First-principles data

Task: estimate the CCSD(T)//ωB97X-D3(BJ) result for the gas-phase dissociative ionization e⁻ + Ge(OEt) → Ge⁺ + OEt + 2 e⁻ (remark: not checked against measurements; a structure keeps a stray imaginary mode).
Answer: thermochemical threshold energy at 0 K 11.51 eV